First-principles data

compound, space group, system, method, remark, average nearest-neighbor distance [Å], separation of the film's two opposite outermost atomic planes [Å], shortest interatomic distance d_min [Å]
(010) CuAuCs₂Se₂ surface, C2/m, 5.4-Å-thick slab, HSE06, -, 2.700, 3.908, 2.289
(101̄0) Zn₃S₂Te surface, P6₃mc, 6.8-Å-thick slab, HSE06, -, 2.310, 6.259, 2.149
(100) Au₇Pd₂Ca₃ surface, C2/m, 4.5-Å-thick slab, r²SCAN, -, 2.771, 2.860, 2.635
(112̄0) PbHgO₃ surface, R3̄, 5.8-Å-thick slab, r²SCAN, -, 2.052, 5.213, 1.996
(112̄0) AuBa₂N surface, R3m, 7.9-Å-thick slab, r²SCAN, -, 2.621, 6.571, 2.502
(010) Ag₄La₅ surface, C2/m, 8.0-Å-thick slab, r²SCAN, -, 2.995, 6.492, 2.879
(100) ordered Ba₀.₅Ca₀.₅ surface, P4/nmm, 14.0-Å-thick slab, r²SCAN, -, 4.026, 12.34, 3.923
Ti5Ru4Ga, P4/mmm, "(110) surface, 6.5 Å film", r²SCAN, -, 2.584, 4.960, 2.482
(100) Ni₂CoTa surface, I4̄m2, 7.2-Å-thick slab, r²SCAN, -, 2.476, 5.402, 2.433
(100) ZnPtSr surface, P4/nmm, 6.5-Å-thick slab, r²SCAN, -, 2.751, 4.340, 2.501
(110) AgScSrSSe₂ surface, Cmcm, 3.8-Å-thick slab, HSE06, -, 2.617, 3.890, 2.566
RbNiBr3, P63/mmc, "(10-10) surface, 6.3 Å film", HSE06, not the ground state, 2.739, 3.966, 2.533
(110) BiTaTi₂ surface, P4/mmm, 7.4-Å-thick slab, r²SCAN, -, 2.794, 5.899, 2.703
(110) CdSiN₂ surface, I4̄2d, 10.1-Å-thick slab, HSE06, -, 1.830, 9.148, 1.640
(0001) Au₂Co₃Ta₂ surface, R3̄m, 19.9-Å-thick slab, r²SCAN, -, 2.502, 18.61, 2.399
(001) AgPt₄ surface, C2/m, 17.9-Å-thick slab, r²SCAN, -, 2.710, 16.51, 2.638
(112̄0) NiSrSi₂ surface, R3m, 3.9-Å-thick slab, r²SCAN, -, 2.490, 2.341, 2.274
Ni2AuSn, I4/mmm, "(101) surface, 4.4 Å film", r²SCAN, -, 2.575, 2.716, 2.527
BaPb3, R-3m, "(0001) surface, 22.6 Å film", r²SCAN, -, 3.374, 20.12, 3.177
(001) AlGaHf surface, P4/nmm, 14.0-Å-thick slab, r²SCAN, -, 2.722, 11.91, 2.704
(112̄0) Sc₂GeTe surface, R3m, 9.9-Å-thick slab, PBEsol, -, 2.687, 8.237, 2.555
(100) MoTa surface, C2/m, 7.9-Å-thick slab, r²SCAN, -, 2.654, 6.423, 2.603
(110) Y₂SbTe surface, P4/mmm, 15.3-Å-thick slab, r²SCAN, -, 3.032, 12.74, 2.940
(010) RhZnLa₂O₆ surface, P2₁/c, 8.5-Å-thick slab, r²SCAN, -, 2.049, 7.598, 1.914